Compound & System & Theory & Remark & ¹⁷O NMR quadrupolar coupling parameter C_Q [MHz] \\
\hline
amorphous InGaZnO$_{4}$ & O atom (bonded to 1 In and 2 Ga at 1.83 to 2.10 Å), defect-free, melt-quenched sample 4 & HSE06 on r2SCAN geometries & such values missed their lab check; a learned potential made the glass & 5.06 \\